DFT results

Calculations on CoPtNi2 in R3m, No. 160 with PBE yield a net magnetic moment of 0.82 μB per atom.
With PBE+D3(BJ), we obtain for PtSSe in C2/m, No. 12 (uniaxial strain ε = -0.5% along [001]) a lattice constant a of 11.56 Å, a lattice constant b of 3.672 Å, a lattice constant c of 6.313 Å, a density of 9.016 g/cm³, a mean distance to the nearest neighbour of 2.432 Å and a shortest distance from S to its first shell of neighbours of 2.385 Å.
With PBEsol, we obtain for PdAuSn2 in P-3m1, No. 164 (uniaxial strain ε = +2% along [0001]) a mean transverse strain of -0.699 %.
Calculations on ScInGa2O6 in P-3m1, No. 164 with PBE yield a shear modulus (Hill average) of 76.64 GPa, a Young's modulus (Hill average) of 200.3 GPa, an elastic constant C11 of 268.8 GPa, an elastic constant C12 of 136.2 GPa and an elastic constant C13 of 124.5 GPa.